Simulation summary

Ti5Co3 (P4/mmm), Mg substituting for Ti (site 1 of 3), 1 in 20
functional: GGA-PBEsol
electronic DOS in a window of about ±0.4 eV centered on the Fermi energy: 0.951 states/eV per atom
spin polarization around the Fermi energy: 1.16 %
maximum local spin moment: 0.360 μ_B